When the etch step (*O)2TiF2 + HF(g) → (*O)TiF3 + *OH (HF breaking the Ti-O back bond; once the site has reacted with 1 HF; Ti in place of the reacting Si atom; the site also has a dative bond to *OH) on single-silanol-terminated (101) surface of α-cristobalite SiO2 with a hydroxyl density of 4.9 nm⁻² (1.63 nm² cell) is calculated with r2SCAN+rVV10, the E_HOMO − E_vac of the slab before reaction is -8.30 eV, the pre-reaction lowest unoccupied energy level of the slab with respect to vacuum is -3.74 eV and the change in outward dipole moment per cell from the initial surface to the adsorbed products is 0.29 e Å.
We ran ωB97X-D3(BJ) on gaseous SiH2Me⁺ (singlet, cation of: dihydrido(methyl)silicon) and found that its Hirshfeld atomic charge of Si is 0.82 e, its stockholder (Hirshfeld) charge on each H atom attached solely to the central Si is 0.01 e and its Hirshfeld charge of the methyl ligand is 0.15 e.
We ran r2SCAN with HSE06 band edges on Br on N's site in α-Si3N4 (P31c) (on the 6c site with 3 Si neighbours at a mean 1.73 Å, with the pure elements as reservoirs) (remark: not converged with the cell's size; not checked against measurements) and found that its formation energy with the Fermi level at midgap is 7.88 eV and its favoured charge state with the Fermi energy at the middle of the band gap is 0.00 e.
When ClF3 adsorbed on Si(111), with one H on each top Si atom (coverage 0.87 per nm², intact) is calculated with r2SCAN+rVV10 (remark: not checked against measurements; at best metastable, as a reacted form is lower in r2SCAN+rVV10), the adsorption energy E_ads (negative = exothermic) is -0.34 eV.
We ran hybrid DFT (HSE06) on a nitrogen dopant on an oxygen site adjacent to a fluorine dopant on an oxygen site in InGaZnO4 (P2/m) (Ga and Zn ordered in rows, charge +1, spin 1/2, on the O site with 2 Ga and 2 Zn at a mean 2.03 Å and the O site with 3 In and 1 Zn at a mean 2.12 Å, about Cs symmetry, nucleus: Zn with 4 O at 1.94 to 2.02 Å, 2.57 Å from the atom with the most spin) (remark: the isotropic part lacks core polarization) and found that its zinc-67 hyperfine interaction along the principal axis of weakest coupling is -10.7 MHz, its intermediate-magnitude principal value of the ⁶⁷Zn hyperfine tensor is -16.4 MHz and its largest-magnitude principal value of the ⁶⁷Zn hyperfine tensor is -16.5 MHz.
We ran RPBE//rev-vdW-DF2 on MoO(HCl)NCl3* → MoONCl3* + HCl* on the Mo/N-terminated β-Mo2N(001) surface (remark: this method puts whole depositions too far uphill) and found that its reaction energy E_rxn, non-interacting separate adsorbates is -0.06 eV.
We ran LAK on r2SCAN geometries on an O atom (bonded to 1 In, 1 Ga and 1 Zn; 3.83 Å from the defect) at interstitial H (charge -1; as a hydroxyl; nearest metals Zn at 2.4 Å, Zn at 2.6 Å, In at 2.7 Å, In at 2.7 Å and Zn at 2.8 Å) in a-InGaZnO (In:Ga:Zn = 2:1:3) (remark: such values missed their lab check; a learned potential made the glass; it may ionize in a larger cell; metals trap two of the electrons, and in HSE06 such forms are almost never as stable as charge +1; includes a lasting rearrangement of the glass) and found that its ¹⁷O C_Q is 4.11 MHz.
We ran HSE06 on r2SCAN geometries on an O atom (bonded to 1 In and 3 Zn; 2.95 Å from the defect) at an O vacancy holding one H (charge +1; as H on metal; the missing O was bonded to 1 In and 3 Zn; nearest metals In at 1.9 Å, Zn at 2.0 Å, Zn at 2.0 Å, Zn at 2.3 Å and Zn at 3.4 Å) in amorphous oxide of In and Zn in the atomic ratio 1:3 (remark: such values missed their lab check; a learned potential made the glass; includes a lasting rearrangement of the glass) and found that its ¹⁷O C_Q is 2.77 MHz.
When gaseous As4 (name: tetraarsenic) is calculated with ωB97M-V//ωB97X-D3(BJ), the ionisation energy (vertical) is 8.75 eV and the adiabatic ionization energy is 8.29 eV.
We ran ωB97M-V/C-PCM//B3LYP-D4 on the aqueous cleavage of the Si-Si bond of Si(SiH3)F2-SiH3 (a cluster model of silicon) by H2F3⁻ (3 further explicit waters, etchant at 1 mol/L, associative path) (remark: this method missed its lab check; the change with temperature is unreliable; rough, as its top isn't a saddle) and found that its log10 k (Eyring, per bond, k in s⁻¹, 80 °C, 1 M etchant) is 1.2.
When gaseous Hf(NH2)(NMe2)3⁺ (doublet, cation of: amidotris(dimethylamido)hafnium) is calculated with ωB97X-D3(BJ), the minimum center–ligand bond length r(Hf–N) is 2.002 Å, the longest Hf–N distance from the central atom to a ligand is 2.239 Å, the minimum N-Hf-N angle is 98 deg and the ∠(N–Hf–N)_max is 118 deg.
We ran r2SCAN+rVV10 on wz-GaN:Li,Si with 12.5% Li and 25% Si as percentages of all cation sites (stress-free, one quasi-random Ga30Si12Li6N48 cell) (remark: not checked against measurements) and found that its longitudinal bulk acoustic wave velocity along the c axis, open circuit is 8.66 km/s.
When a Hf atom (bonded to 6 O at 2.02 to 2.22 Å and 1 N at 2.59 Å; bonded to the added O; 2.6 Å into the monoclinic HfO2(010) from the electrode's outer plane) at interstitial O (2.1 Å into the monoclinic HfO2(010) from the electrode's outer plane) in a stack of HfO2 (monoclinic, (010) orientation) between TiN(001) electrode layers is calculated with LAK ΔSCF on r2SCAN geometries (remark: atoms' shifts narrowly missed their lab check; one small model of the interface; the stack has a lower, rebuilt form; includes a wider rearrangement of the stack; atoms move off their sites; a final state screened by an electron from the metal, up to 1 eV under the poorly screened one; the oxide's binding energies are probably too high), the offset of the solid's Fermi-referenced Hf 4f binding energy from the vacuum-referenced Hf 4f ionization energy of gaseous HfF4 is -7.89 eV.
We ran DFT (r2SCAN) on wurtzite Al0.83Sc0.17N doped with 12.5% Lu on the cation sites (stress-free, one quasi-random Al34Sc8Lu6N48 cell) (remark: the same calculation in r2SCAN+rVV10 missed its lab check) and found that its ε_∞,⊥ is 4.87 and its electronic dielectric constant along [0001] is 5.11.
We ran DFT (PBEsol) on Si randomly substituted for Al in Al (Fm-3m) (5.8 per 100 lattice sites) and found that its shortest Si–Si distance is 2.91 Å, its closest Si···Al contact is 2.74 Å and its shortest Al–Al distance is 2.75 Å.
We ran PBEsol on r2SCAN+rVV10 geometries on fluorine substituted on the oxygen site at the 180° domain wall on (010) in ferroelectric Pca2_1 Hf0.5Zr0.5O2 (with the tetragonal pattern reversed and the polar layers in register, which is locally Pbca, cations ordered in planes that alternate along c, charge +1, defect at (0.25, 0.25, 0.25) of the non-polar parent's cell, 4-fold O site, one defect per 53 Å² of wall, wall moving with oxygen crossing the cation plane) (remark: not checked against measurements) and found that its activation energy for motion of an equal area of pristine domain wall is 0.729 eV.